- La2Pd3AgAl4 in P-4m2: DFT (r2SCAN) average atomic basin volume of lanthanum from Bader analysis 22.4 Å3, average atomic basin volume of palladium from Bader analysis 29.4 Å3, average atomic basin volume of silver from Bader analysis 24.7 Å3, average atomic basin volume of aluminum from Bader analysis 10.9 Å3
- Mn3IBr7 in Cm: r²SCAN+U+rVV10 average atomic basin volume of manganese from Bader analysis 11.4 Å3, average atomic basin volume of iodine from Bader analysis 39.7 Å3, average atomic basin volume of bromine from Bader analysis 34.1 Å3
- olivine-type LiInSiO4: DFT (r2SCAN) average atomic basin volume of lithium from Bader analysis 3.1 Å3, average atomic basin volume of indium from Bader analysis 11.7 Å3, average atomic basin volume of silicon from Bader analysis 2.8 Å3, average atomic basin volume of oxygen from Bader analysis 14.9 Å3
- Mn5SnO8 in C2: r²SCAN+U average atomic basin volume of manganese from Bader analysis 9.4 Å3, average atomic basin volume of tin from Bader analysis 13.5 Å3, average atomic basin volume of oxygen from Bader analysis 13.2 Å3
- RhAsTe in Pca21: DFT (r2SCAN) average atomic basin volume of rhodium from Bader analysis 17.2 Å3, average atomic basin volume of arsenic from Bader analysis 18.8 Å3, average atomic basin volume of tellurium from Bader analysis 23.8 Å3
- LaAu5In in P4/nmm: DFT (r2SCAN) average atomic basin volume of lanthanum from Bader analysis 20.9 Å3, average atomic basin volume of gold from Bader analysis 21.4 Å3, average atomic basin volume of indium from Bader analysis 16.0 Å3
- Cs3PaPu2Te6 in C2/m: r²SCAN+rVV10 average atomic basin volume of cesium from Bader analysis 40.7 Å3, average atomic basin volume of protactinium from Bader analysis 24.0 Å3, average atomic basin volume of plutonium from Bader analysis 24.6 Å3, average atomic basin volume of tellurium from Bader analysis 49.2 Å3
- La2HfCo9 in R-3m: DFT (r2SCAN) average atomic basin volume of lanthanum from Bader analysis 19.4 Å3, average atomic basin volume of hafnium from Bader analysis 14.5 Å3, average atomic basin volume of cobalt from Bader analysis 13.8 Å3
- Hf3Pd2ZnAl3 in P-62m: DFT (r2SCAN) average atomic basin volume of hafnium from Bader analysis 14.8 Å3, average atomic basin volume of palladium from Bader analysis 26.2 Å3, average atomic basin volume of zinc from Bader analysis 24.1 Å3, average atomic basin volume of aluminum from Bader analysis 11.5 Å3
- MoCoP in Pnma: DFT (r2SCAN) average atomic basin volume of molybdenum from Bader analysis 12.9 Å3, average atomic basin volume of cobalt from Bader analysis 9.9 Å3, average atomic basin volume of phosphorus from Bader analysis 13.0 Å3
- Sc2Pt in Pnma: DFT (r2SCAN) average atomic basin volume of scandium from Bader analysis 12.1 Å3, average atomic basin volume of platinum from Bader analysis 36.7 Å3
- orthorhombic copper germanate: r²SCAN+U+rVV10 average atomic basin volume of copper from Bader analysis 10.1 Å3, average atomic basin volume of germanium from Bader analysis 7.5 Å3, average atomic basin volume of oxygen from Bader analysis 13.5 Å3